Calculated properties

We ran a mean-field microkinetic model on rev-vdW-DF2 (worse than guessing on published processes) on Ni grown by thermal ALD on Ni(111) from Ni(dmap)2/Al(CH3)3 (doses: 10 Pa for 2 s then 100 Pa for 10 s, with 5 s purges, dmap: 1-dimethylamino-2-propoxide) (remark: this model missed its lab check; may miss an oxide, with no Hubbard U; the model has no sink for the precursor's carbon, so any that stays limits growth; no growth of Ni, with solid C favoured; that may be false, as this functional puts deposition too far uphill; the co-reactant alone keeps depositing its own metal; the precursor alone deposits more if its residues can form a compound) and found that its net growth per cycle of nickel at a deposition temperature of 200 °C is 0.00 atoms/nm².
When thermal ALD of NiSi on Ni/Si-terminated NiSi(010) (axes b < a < c) from Ni(EtCp)2, then SiH2Cl2 (doses: 10 Pa for 2 s then 100 Pa for 10 s, with 5 s purges) is calculated with a mean-field microkinetic model on optB88-vdW//rev-vdW-DF2 (worse than guessing on published processes) (remark: this model missed its lab check; growth from the precursor alone may be false; the model has no sink for the precursor's carbon, so any that stays limits growth; some by-products' volatility is assumed; self-limited growth, off the film's composition, with solid SiC favoured; the precursor alone deposits more if its residues can form a compound; growth that counts as self-limited may still rise with the dose), the net growth per cycle of nickel at a deposition temperature of 400 °C is 3.9 atoms/nm² and the net growth per cycle of silicon at a deposition temperature of 400 °C is 7.8 atoms/nm².